Calculated properties

Zr(NMe2)4 adsorbed on α-cristobalite SiO2(101) with 4.9 single silanols per nm², coverage 0.61 per nm², intact by r2SCAN+rVV10 (remark: this method missed its lab check; at best metastable, as a reacted form is lower in r2SCAN+rVV10) -> adsorption energy (negative if bound) -1.22 eV
SiH4 adsorbed on a diamond (111) slab with each outermost C capped by one H, coverage 1.14 per nm², intact by RPA@PBEsol//r2SCAN+rVV10 (remark: not checked against measurements) -> adsorption energy (negative if bound) -0.11 eV
MeNH2 adsorbed on Si(100)-(2×1), with one H on each dimer atom, coverage 0.85 per nm², intact by RPA@PBEsol//r2SCAN+rVV10 (remark: not checked against measurements) -> adsorption energy (negative if bound) -0.20 eV
AlH2I_ads on molybdenum (110) by r2SCAN+rVV10//rev-vdW-DF2 (remark: the same calculation in rev-vdW-DF2 missed its lab check; a bond is so stretched that an adsorbate may be little more than its pieces) -> adsorption energy (negative if bound) -4.12 eV, formation energy (against Al(s), HI(g) and H2(g)) -4.10 eV
SiMeCl3 adsorbed on bare NiAl(110), coverage 1.08 per nm², intact by r2SCAN+rVV10 (remark: this method missed its lab check; at best metastable, as a reacted form is lower in r2SCAN+rVV10) -> adsorption energy (negative if bound) -0.40 eV
TaCl5 adsorbate on a fluorinated m-HfO2(-111) slab, 18.3 F atoms/nm², coverage 0.76 per nm², intact by r2SCAN+rVV10 (remark: not checked against measurements; partly dissociated, with a bond stretched by over 18%; the surface is metastable, as it has a lower form; a bond of the surface opens) -> adsorption energy (negative if bound) -1.20 eV
CH3CH(CH3)NC(CH3)NC(CH3)CH3_ads on copper (111) by optB88-vdW//rev-vdW-DF2 (remark: the same calculation in rev-vdW-DF2 missed its lab check) -> adsorption energy (negative if bound) -1.11 eV, formation energy (against CH4(g), NH3(g) and H2(g)) 6.67 eV
HCl precursor or reactant on an unpassivated α-Al2O3(1-102) surface, coverage 0.82 per nm², intact by r2SCAN+rVV10 (remark: not checked against measurements; at best metastable, as a reacted form is lower in r2SCAN+rVV10) -> adsorption energy (negative if bound) -0.56 eV
C2H6 adsorbed on Si0.5Ge0.5(100)-(2×1), with one H on each dimer atom, coverage 0.82 per nm², intact by r2SCAN+rVV10 (remark: not checked against measurements; one random arrangement of the alloy) -> adsorption energy (negative if bound) -0.20 eV
Rh(CH2CHCH2)3 on Si-terminated RhSi(011) in the MnP structure, indexed with b < a < c by optB88-vdW//rev-vdW-DF2 (remark: the same calculation in rev-vdW-DF2 missed its lab check) -> adsorption energy (negative if bound) -1.42 eV, formation energy (against Rh(s), CH4(g) and H2(g)) 8.94 eV
N2H4/Pt(111), clean surface, coverage 0.94 per nm², intact by r2SCAN+rVV10 (remark: this method missed its lab check) -> adsorption energy (negative if bound) -1.71 eV
atomic Cl adsorbed on bare anatase TiO2(001), coverage 0.78 per nm² by r2SCAN+rVV10 (remark: not checked against measurements; the real surface's reconstruction is left out; a bond of the surface opens) -> adsorption energy (negative if bound) -1.77 eV, adsorption energy (against half a free Cl2 molecule) -0.46 eV
SiF4 adsorbed on (112)-oriented, Si-terminated tetragonal MoSi2 after predeposition of 7.3 Si atoms per nm², 1.24 nm² cell by rev-vdW-DF2 (remark: this method missed its lab check on clean surfaces; the search may have missed a lower arrangement of the layer) -> adsorption energy (negative if bound) -0.26 eV, change in adsorption energy from the clean surface (positive if weaker) -0.04 eV
BuNH2 adsorbed on TiN(111), with a full layer of O in the places of the next N, and H on one O in three, coverage 1.08 per nm², intact by r2SCAN+rVV10 (remark: not checked against measurements; an idealized termination; at best metastable, as a reacted form is lower in r2SCAN+rVV10) -> adsorption energy (negative if bound) -1.14 eV
CH2CNH adsorption on Ni-terminated δ-Ni2Si(100), axes ordered b < a < c by RPBE//rev-vdW-DF2 (remark: the same calculation in rev-vdW-DF2 missed its lab check) -> adsorption energy (negative if bound) -1.22 eV, formation energy (against CH4(g), NH3(g) and H2(g)) 3.21 eV
SiMe3Cl adsorbed on a free monolayer of h-BN, coverage 0.74 per nm², intact by RPBE-D3//r2SCAN+rVV10 (remark: not checked against measurements) -> adsorption energy (negative if bound) -0.35 eV
Ti(NMe2)4 adsorbed on a free monolayer of MoS2, with one top S in 16 missing, coverage 0.72 per nm², intact by rev-vdW-DF2//r2SCAN+rVV10 (remark: not checked against measurements; the gap nearly closes, so it's sensitive to the cell and method) -> adsorption energy (negative if bound) -0.73 eV
Pt(MeCp)Me3 adsorbed on hydroxylated rutile SnO2(110), with 4.7 terminal OH and 4.7 bridging OH per nm², coverage 0.78 per nm², intact by r2SCAN+rVV10 (remark: not checked against measurements; the gap nearly closes, so it's sensitive to the cell and method; depends on the slab's thickness) -> adsorption energy (negative if bound) -0.70 eV
AlMe2Cl adsorbed on hydroxylated β-Ga2O3(010), with 5.8 terminal OH and 5.8 bridging OH per nm², coverage 0.73 per nm², intact by ωB97M-V//r2SCAN+rVV10 (remark: not checked against measurements; counts from the monomer, though the vapour can be largely dimers) -> adsorption energy (negative if bound) -2.02 eV
dicobalt hexacarbonyl tert-butylacetylene adsorbed on bare amorphous InGaZnO4, coverage 0.86 per nm², intact by RPBE-D3//r2SCAN+rVV10 (remark: not checked against measurements; one small patch, and a learned potential made the glass) -> adsorption energy (negative if bound) -1.06 eV
MgCp2 adsorbed on bare bixbyite In2O3(111), coverage 0.56 per nm², intact by ωB97M-V//r2SCAN+rVV10 (remark: not checked against measurements; partly dissociated, with a bond stretched by over 18%) -> adsorption energy (negative if bound) -2.00 eV
cyclic CH2CH2CH2CH2CH2CH2 adsorbed on the Rh(111) surface by optB88-vdW//rev-vdW-DF2 (remark: the same calculation in rev-vdW-DF2 missed its lab check) -> adsorption energy (negative if bound) -0.83 eV, formation energy (against CH4(g) and H2(g)) 3.00 eV
Cl2 adsorbed on amorphous Si3N4 with 4.3 NH2 and 4.3 NH per nm², coverage 0.86 per nm², intact by RPBE-D3//r2SCAN+rVV10 (remark: not checked against measurements; one small patch, and a learned potential made the glass; the surface is metastable, as it has a lower form) -> adsorption energy (negative if bound) -1.01 eV
Ru(tmm)(CO)3 adsorbed on Ru(0001) precovered with 7.5 H per nm², 1.59 nm² cell, tmm: trimethylenemethane by rev-vdW-DF2 (remark: this method missed its lab check on clean surfaces; an adsorbed state may be short-lived) -> adsorption energy (negative if bound) -3.10 eV, change in adsorption energy from the clean surface (positive if weaker) 0.30 eV